Computed values

Q: What does ωB97M-V//PBE0-D3(BJ) give for the gas-phase reaction InMe2(StBu) → InMe2(SH) + Me2C=CH2 (remark: not checked against measurements)?
A: The heat of reaction at 298 K (ΔH, negative if exothermic) is 64.8 kJ mol⁻¹, the Δ$_{r}$G (298 K, 1 bar) is 9 kJ mol⁻¹, the Δ$_{r}$G (500 K, 1 bar) is -31 kJ mol⁻¹ and the Δ$_{r}$G (700 K, 1 bar) is -70 kJ mol⁻¹.

Task: estimate the DFT-PBEsol result for B inserted interstitially at a Σ3 symmetric tilt grain boundary in BCC Mo (boundary plane (111), tilt axis [1$\bar{1}$0]) (one B atom per 0.17 nm² of boundary, pulled along its normal at 0 K with the lateral lattice held, 30-site bicrystal 4.5 Å across at its narrowest with boundaries 14 Å apart, strain counted from the clean bicrystal's length, tension positive).
Answer: normal component of stress at 18% extension 35.2 GPa

Task: estimate the scalar-relativistic r²SCAN result for an isolated pair of neutral Ba and Ta atoms (lowest electronic state found).
Answer: E$_{HOMO}$ at R = 2.6 Å -2.77 eV

Task: estimate the rev-vdW-DF2 result for CH$_{3}$CH(CH$_{3}$)CH(CH$_{3}$)CH$_{3}$_ads on ruthenium (0001) (remark: this method missed its lab check).
Answer: adsorption energy, with more negative values meaning stronger binding -0.69 eV and formation energy relative to CH$_{4}$(g) and H$_{2}$(g) 2.47 eV

Q: What does ωB97X-D3(BJ) give for gaseous Mo(CO)3(PF3) (name: tricarbonyl(trifluorophosphine)molybdenum)?
A: The zero-point vibrational energy is 0.981 eV.

Task: estimate the rev-vdW-DF2 result for CHCHCCH_ad → CHCHC_ad + CH_ad on NiSi(010) (Ni/Si-term., b < a < c) (remark: not checked against measurements).
Answer: reaction energy at infinite separation of the adsorbed species -0.08 eV

Task: estimate the BEEF-vdW on rev-vdW-DF2 geometries result for an ordered monolayer of the phosphonic acid C18H39O3P (R-PO(OH)2 → RPO3H* + H*, R = octadecyl, H* on a surface anion) on bare monoclinic HfO2(-111) (2.29 molecules per nm², 1 per cell) (remark: not checked against measurements; protons moved, so the layer isn't quite the equation's product).
Answer: ΔE$_{rxn}$ per molecule (vs uncoated surface + gas, negative if favourable) -4.11 eV

Task: estimate the HISS result for oxygen-site phosphorus (P$_\text{O}$) in α-alumina (net spin 1 μB at charge +4 and 0 μB at charge +3) (remark: it has rearranged away from the named sites; an unsure charge correction).
Answer: mass-weighted displacement ΔQ between charge states +4 and +3 2.57 amu^½ Å and largest atomic displacement between the +4 and +3 charge states 0.40 Å

Q: What does DFT-PBEsol give for the step along [1-11] on the (110) surface of MoSi$_{2}$ (molybdenum disilicide) (C11b structure, unreconstructed, one layer high, from the vicinal (2 1 -1) surface with terraces 5.9 Å wide, third lowest-energy edge termination in PBEsol at midway chemical potentials, whose least coordinated atom is Mo with 5 neighbours, with 1 fewer Si atom per period than the crystal and its terraces would have, for the Si atom with 8 neighbours within 3.13 Å)?
A: The displacement Δz from the ideal bulk site along the outward normal of the vicinal surface is -0.04 Å and the mean signed deviation of bond lengths from their bulk values is -0.6 %.

Q: What does rev-vdW-DF2 give for AlCl3 adsorbed on Al/Ni-terminated NiAl(110)?
A: The ΔE$_{ZPE}$ upon adsorption is 0.01 eV, the q$_{Bader}$(ads) is -0.29 e, the work function change upon adsorption at one adsorbate per 0.94 nm² is 0.61 eV and the highest unscaled harmonic adsorbate frequency ω$_{max}$ is 493 1/cm.

Task: estimate the DFT-r2SCAN result for ZnO (zinc oxide) (P6$_{3}$mc, hexagonal) (wurtzite structure, in shear on (0001) along [2-1-10], other stresses relaxed).
Answer: stiffness of the softest long-wavelength acoustic mode at a shear strain of 24.5% 7.2 GPa

Task: estimate the DFT-HSE06 result for interstitial O in amorphous In2O3 (at a site where it rests at charge 0 as a peroxide ion, with O bonded to In at 2.13 Å, In at 2.32 Å, and O bonded to In at 2.18 Å, In at 2.20 Å, In at 2.47 Å) (remark: a learned potential made the glass; not checked against measurements, and a related check on crystals missed; one site in one model).
Answer: trap level E$_{t}$ − E$_{v}$ (0/-2) 0.96 eV